First-principles data

| Formula | Space group | Theory | Result |
|---|---|---|---|
| rhombohedral Hg$_{7}$S$_{2}$Se$_{3}$Te$_{2}$ | R3m | GGA-PBEsol | second-order elastic constant C$_{44}$ 11.81 GPa; ν (Hill average) 0.372; polycrystalline longitudinal elastic wave velocity v$_{l}$ 2.926 km s⁻¹; transverse acoustic velocity v$_{T}$ in polycrystalline form 1.319 km s⁻¹; elastic Debye temperature θ$_{D}$ 143.5 K |
| trigonal InB$_{2}$P$_{2}$Sb | P3m1 | HISS | second-order elastic constant C$_{44}$ 67.13 GPa; ν (Hill average) 0.214; empirically estimated Vickers hardness 11.26 GPa; polycrystalline longitudinal elastic wave velocity v$_{l}$ 6.427 km s⁻¹; transverse acoustic velocity v$_{T}$ in polycrystalline form 3.876 km s⁻¹; elastic Debye temperature θ$_{D}$ 488.2 K |
| AgCuCdSnS4 | I-4 | GGA-PBEsol | second-order elastic constant C$_{44}$ 28.55 GPa; maximum phonon frequency at Γ (simulation cell) 315.7 cm-1; ν (Hill average) 0.364; polycrystalline longitudinal elastic wave velocity v$_{l}$ 4.376 km s⁻¹; transverse acoustic velocity v$_{T}$ in polycrystalline form 2.022 km s⁻¹; elastic Debye temperature θ$_{D}$ 241.5 K |
| tetragonal Sc$_{3}$Y$_{2}$N$_{5}$ (scandium yttrium nitride) | I4/mmm | PET-OMAD-S (machine-learned potential) | second-order elastic constant C$_{44}$ 138.9 GPa; ν (Hill average) 0.190; polycrystalline longitudinal elastic wave velocity v$_{l}$ 8.495 km s⁻¹; transverse acoustic velocity v$_{T}$ in polycrystalline form 5.257 km s⁻¹; elastic Debye temperature θ$_{D}$ 743.7 K |